First-principles data

Calculations on BaAg2Al2 (space group P4/nmm) with r2SCAN yield an ε″ (interband, 0.5 eV) of 69, an ε″ (interband, 0.75 eV) of 45, an ε″ (interband, 1 eV) of 32, an ε″ (interband, 1.25 eV) of 28, an ε″ (interband, 1.5 eV) of 23 and an ε″ (interband, 2 eV) of 11.